Computed values

1. IrIn$_{3}$ (Cmcm), (001) face, slab thickness = 8.7 Å: optB88-vdW (remark: doubtful: it includes the strain energy of another functional's geometry) surface energy 0.83 J/m2
2. HfCrSi (Pnma), (010) surface, 3.4 Å film: DFT (r2SCAN) surface energy 2.45 J/m2
3. Hf$_{2}$RhAu$_{3}$ (P4mm), (110) face, slab thickness = 7.4 Å: PET-OMat-S (machine-learned potential) surface energy 1.34 J/m2
4. NaAuO$_{2}$ (Cmcm), (100) face, slab thickness = 5.4 Å: SevenNet-0 (machine-learned potential) surface energy 0.19 J/m2